Computed values

Within r²SCAN on HSE06 geometries, the Li-Sn pair (Li_{Zn}–Sn_{Ga}) in IGZO (InGaZnO4) in P2/m (Ga and Zn ordered in rows, charge +1, spin 1/2, about C1 symmetry, nucleus: Zn with 4 O at 1.92 to 1.97 Å, 2.57 Å from the atom with the most spin) (remark: the isotropic part lacks core polarization) is found to have a ⁶⁷Zn Fermi contact parameter a of -16.3 MHz and a b(⁶⁷Zn) (hyperfine convention A∥ = a + 2b) of 2.87 MHz.
The Ag-Mg pair (Ag_{Zn}–Mg_{Zn}) in zinc(II) oxide (ZnO) (charge +1, spin 1, about C1 symmetry, nucleus: Zn with 4 O at 1.95 to 2.01 Å, 3.41 Å from the atom with the most spin) was studied in DD-PBE0 on HSE06 geometries (remark: the isotropic part lacks core polarization), where its ⁶⁷Zn Fermi contact parameter a equals -5.94 MHz and its b(⁶⁷Zn) (hyperfine convention A∥ = a + 2b) equals -0.65 MHz.
Ca on Al's site next to Zn on Al's site in wurtzite AlN in P63mc (charge 0, spin 1, about C1 symmetry, nucleus: Zn with 4 N at 1.98 to 2.04 Å, part of the defect, 3.96 Å from the atom with the most spin) was studied in r²SCAN on HSE06 geometries (remark: the isotropic part lacks core polarization), where its ⁶⁷Zn Fermi contact parameter a equals -15.2 MHz and its b(⁶⁷Zn) (hyperfine convention A∥ = a + 2b) equals 2.39 MHz.
Zn on Ga's site next to a vacancy of Ga in wurtzite GaN in P63mc (charge -1, spin 3/2, about C1 symmetry, nucleus: Zn with 4 N at 1.97 to 2.04 Å, part of the defect, 1.97 Å from the atom with the most spin) was studied in r²SCAN on HSE06 geometries (remark: the isotropic part lacks core polarization), where its ⁶⁷Zn Fermi contact parameter a equals -7.56 MHz and its b(⁶⁷Zn) (hyperfine convention A∥ = a + 2b) equals -0.90 MHz.